Calculated properties

crystal, symmetry, case, method, remark, effective mass of electrons [m_e]
monoclinic Ge2 In1 Sb1 Te5, "Cm, no. 8", +4.5% (100) biaxial strain, DFT-PBE, doubtful: the gap is so narrow that the bands may be inverted, 0.17
orthorhombic Ca2 F6 Mg2 O1, "Pmmn, no. 59", -2% (001) biaxial strain, DFT-PBEsol, -, 0.51
orthorhombic La3 Nb1 O7, "Cmcm, no. 63", -1.2% axial strain in the [100] direction, DFT-r2SCAN, doubtful, 1.47
α-GeTe, R3m, +1.5% biaxial strain in the (0001) plane, revPBE, -, 0.28